First-principles data

Within r2SCAN+U, Mn5O8 [C2/m, No. 12] is found to have a magnetic moment per atom of 0.0 μB per atom.
Within HSE06, Ba2O7Ta2 [Cmcm, No. 63] is found to have a magnetic moment per atom of 0.0 μB per atom.